Within harmonic transition-state theory on rev-vdW-DF2, the reaction Ru(CH2CHCH2)2(cod)* → Ru(CH2CHCH2)2* + cod* on Ru(0001) precovered with 7.5 O per nm² (1.59 nm² cell, cod: 1,5-cyclooctadiene) (remark: this method missed its lab check on clean surfaces' barriers; may be too fast, as any rise to the separated fragments isn't counted) is found to have a 200 °C forward rate constant, log10(k/s⁻¹) of -4.8, a 300 °C forward rate constant, log10(k/s⁻¹) of -1.6, a 400 °C forward rate constant, log10(k/s⁻¹) of 0.6 and a log₁₀ of the reaction probability per gas-surface collision at 300 °C, without blocking by the layer of -6.3. Within harmonic transition-state theory on RPBE//rev-vdW-DF2, the reaction Rh(C2H4)2(Cp)* → Rh(C2H4)2* + (Cp)* on Rh(111) precovered with 3.8 NH per nm² (supercell area of 1.57 nm²) (remark: only an estimate, as no saddle converged; may be too fast, as any rise to the separated fragments isn't counted; the reactant is unbound in this method, so this means little) is found to have a 200 °C forward rate constant, log10(k/s⁻¹) of 1.8, a 300 °C forward rate constant, log10(k/s⁻¹) of 3.7 and a 400 °C forward rate constant, log10(k/s⁻¹) of 5.0. the reaction Ir(EtCp)(cod)* → Ir(EtCp)* + cod* on Ir(211) precovered with 7.7 NH per nm² (1.82 nm² cell, cod: 1,5-cyclooctadiene) was studied in harmonic transition-state theory on rev-vdW-DF2 (remark: this method missed its lab check on clean surfaces' barriers; an adsorbed state may be short-lived; the path may rise further; only an estimate, as no saddle converged; may be too fast, as any rise to the separated fragments isn't counted), where its 200 °C forward rate constant, log10(k/s⁻¹) equals -11.9, its 300 °C forward rate constant, log10(k/s⁻¹) equals -7.5 and its 400 °C forward rate constant, log10(k/s⁻¹) equals -4.4. Within harmonic transition-state theory on RPBE//rev-vdW-DF2, the reaction Mo(CH2CHCH2)Cp(CO)2* → Mo(CH2CHCH)Cp(CO)2* + H* on Mo(110) precovered with 11.4 O per nm² (supercell area of 1.75 nm²) (remark: the layer rearranges into a higher form than its reference, and a lower one may exist; the layer has a lower arrangement that the search missed; may be too fast, as any rise to the separated fragments isn't counted; the reactant is unbound in this method, so this means little) is found to have a 200 °C forward rate constant, log10(k/s⁻¹) of 10.1, a 300 °C forward rate constant, log10(k/s⁻¹) of 10.6 and a 400 °C forward rate constant, log10(k/s⁻¹) of 10.9. the reaction of adsorbed RuF5 with adsorbed Al to form adsorbed RuF4 and adsorbed AlF on Al/Ru-terminated RuAl(110) was studied in harmonic transition-state theory on RPBE//rev-vdW-DF2, where its log₁₀(k1/s⁻¹), forward step, per site with θ = 1 for each adsorbed reactant, T = 200 °C equals 13.0, its log₁₀(k1/s⁻¹), forward step, per site with θ = 1 for each adsorbed reactant, T = 300 °C equals 13.1, its log₁₀(k1/s⁻¹), forward step, per site with θ = 1 for each adsorbed reactant, T = 400 °C equals 13.1 and its log₁₀(k_−1/s⁻¹), reverse step, per site with θ = 1 for each reacting adsorbate, T = 300 °C equals -6.9.